Simulation summary

We ran r²SCAN on Ti2MnCu (P4/mmm) and found that its magnitude of e²qQ/h at the Mn site is 20.4 MHz, its highest pure quadrupole resonance frequency of manganese is 6.11 MHz, its electric field gradient Vzz at Cu is -2.05 ×10²¹ V/m², its asymmetry parameter of the electric field gradient at Cu is 0.00, its magnitude of e²qQ/h at the Cu site is 10.9 MHz and its highest pure quadrupole resonance frequency of copper is 5.45 MHz.
When NaNbN2 (R-3m) is calculated with r²SCAN, the magnitude of e²qQ/h at the Nb site is 11.9 MHz, the highest pure quadrupole resonance frequency of niobium is 1.98 MHz, the electric field gradient Vzz at N is 0.59 ×10²¹ V/m², the asymmetry parameter of the electric field gradient at N is 0.00, the magnitude of e²qQ/h at the N site is 0.290 MHz and the highest pure quadrupole resonance frequency of nitrogen is 0.217 MHz.